DFT results

Calculations on the reaction SiClI2* → SiI2* + Cl* on Si/Ti-terminated Ti5Si3(0001) with harmonic transition-state theory on r²SCAN+rVV10//rev-vdW-DF2 (remark: the same calculation in rev-vdW-DF2 missed its lab check on barriers; run without spin, with rev-vdW-DF2's change with spin added; the program warned about an electronic state; an earlier saddle may be higher; further bonds break past the saddle) yield a log10 of the forward rate constant in s⁻¹ (200 °C) of 9.2, a log10 of the forward rate constant in s⁻¹ (300 °C) of 9.8, a log10 of the forward rate constant in s⁻¹ (400 °C) of 10.2 and a log10 of the backward rate constant in s⁻¹ (300 °C, per site at unit coverages) of -3.3.
Calculations on a C atom (in CF2; bonded to 2 F, and to N of the surface) of reacted CF4 (split into CF2 (on N) and 2 × F (on Si)) on pristine (0001) facet of β-phase Si3N4 (θ = 0.67 nm⁻²) with r²SCAN ΔSCF on r²SCAN+rVV10 geometries (remark: its lab check passed, but had no case like this; the surface is metastable, as it has a lower form; other products may be lower; less sure, as electrons probably drifted into a level that the hole pulls down) yield a core-level C 1s binding energy (from the vacuum level of the adsorbate-free surface, calibrated to one measured line) of 296.36 eV.
Calculations on SiMe3(NHSiMe3) adsorbed on bare GaN(10-10) (coverage 0.55 per nm², reacted: split into Si2C5H16N (on Ga and N) and CH3 (on Ga), 1 Si-C bond opened) with r²SCAN+rVV10 (remark: not checked against measurements; other products may be lower) yield a reactive adsorption energy from the gas (negative if exothermic) of -3.53 eV.
Calculations on a MgCl2 layer stacked antiparallel on PtS2 in the AbC CbA configuration (stacking order: bottom → top, anions: uppercase, in-plane lattices: strained to match) with optB86b-vdW (remark: not checked against measurements) yield an energy relative to AbC AcB stacking of 59.00 meV per unit cell, an interlayer spacing between the facing atomic planes of 3.639 Å and an electrostatic potential step (vacuum above minus below) of 89.2 mV.